* a-In–Ga–Zn–O with cation ratio In:Ga:Zn = 1:3:6, O atom (bonded to 2 Ga and 1 Zn at 1.85 to 1.99 Å), defect-free, quenched sample 7: r²SCAN with semicore states (remark: such values missed their lab check; a learned potential made the glass) ¹⁷O quadrupole coupling constant (C_Q) 5.95 MHz
* amorphous In-Ga mixed oxide with a molar In-to-Ga ratio of 1:2, O atom (bonded to 3 In; 3.49 Å from the defect) at interstitial H (charge -1; as H on metal; nearest metals In at 1.8 Å, In at 1.9 Å, Ga at 2.6 Å, Ga at 3.0 Å and Ga at 3.1 Å): LAK on r²SCAN geometries (remark: such values missed their lab check; a learned potential made the glass; usually not the lowest form at this charge; includes a lasting rearrangement of the glass) ¹⁷O quadrupole coupling constant (C_Q) 2.60 MHz
* wurtzite GaN (P63mc), Fe on Ga's site next to Mg on Ga's site, charge -1, spin 5/2, about Cs symmetry, nucleus: Ga with 4 N at 1.94 to 1.95 Å, 3.18 Å from the atom with the most spin: PBEsol on HSE06 geometries (remark: the isotropic part lacks core polarization) Fermi contact term for ⁶⁹Ga 10.6 MHz, anisotropic part (A∥ − a_iso)/2 of the ⁶⁹Ga hyperfine interaction 1.10 MHz
* bixbyite In₂O₃, potassium replacing indium (KIn), on the 8a site with 6 O neighbours at a mean 2.18 Å: DFT-r2SCAN (remark: the spin is unsure) no. of unpaired e⁻ (charge +2) 0.0, no. of unpaired e⁻ (charge +1) 1
* β-phase Si₃N₄ (0001) surface functionalized with NH₂ at 6.0 groups/nm² and NH at 6.0 groups/nm², etch step (*N)2(*NH)HfF + HF(g) + H2O(g) → (*N)2HfF2···*NH2 + H2O(g) (HF adding across the Hf-N back bond (to *NH), with H2O as the proton's relay; Hf in place of the reacting Si atom; the site also has a dative bond to *NH), 1.50 nm² cell: transition-state theory on RPBE//r²SCAN+rVV10 (remark: r2SCAN+rVV10 missed its lab check on barriers) log10 of the rate constant in s⁻¹ for reaction from the adsorbed state at 25 °C 2.6, log10 of the rate constant in s⁻¹ for reaction from the adsorbed state at 250 °C 7.2, log10 of the rate constant in s⁻¹ for reaction from the adsorbed state at 600 °C 9.6
* clean RuAl(110) surface, ordered monolayer of the phosphonic acid C4H11O3P (R-PO(OH)2 → RPO3* + H2, R = butyl), 3.19 molecules per nm², 2 per cell: BEEF-vdW on rev-vdW-DF2 geometries (remark: not checked against measurements; r2SCAN+rVV10's magnetism here may be an artefact; the molecules pull a cation off the surface, and may etch it) per-molecule reaction energy ΔE_r (from the uncoated surface and gaseous reactant, ΔE_r < 0 favorable) -2.40 eV
* near-interface O vacancy in Al₂SiO₅/GaN(0001), 3.7 Å into the amorphous Al2SiO5 from interface 2, the N face, (000-1), of GaN against Al2SiO5, at a site bonded to 1 Al + 1 Si, Fermi level at the VBM of GaN, against O2 molecules: DFT-HSE06 (remark: one site in one model; includes a wider rearrangement of the stack; not converged with the cell's size; not checked against measurements) defect formation energy E_f for q = 0 4.98 eV
* clean Nb(110), ordered monolayer of the carboxylic acid C13H26O2 (R-COOH → RCOO* + ½ H2, R = dodecyl), 3.72 molecules per nm², 2 per cell: optB88-vdW on rev-vdW-DF2 geometries (remark: this kind of calculation missed its lab check; such changes were mostly too negative; noisy by about 0.05 eV; a carboxylate has bent over, and binds through its carbon too) work function change upon coating -0.97 eV